First-principles data

α-cristobalite SiO2(101) with 4.9 Q³ silanols/nm², O atom (in Cl2HO3Si; bonded to O and Si) of the adsorbed product of the step O-SiHCl2* + O3 → O-SiCl2(OOOH)* (earlier: SiHCl3 binds at O-H and loses Cl as HCl), 0.61 nm⁻² coverage by PBEsol ΔSCF on r2SCAN+rVV10 geometries (remark: its lab check passed, but had no case like this; the product may have lower forms) → O 1s BE (vs. E_vac of the adsorbate-free surface, one-point calibration to experiment) 538.87 eV, O 1s binding energy shift relative to the substrate peak 0.93 eV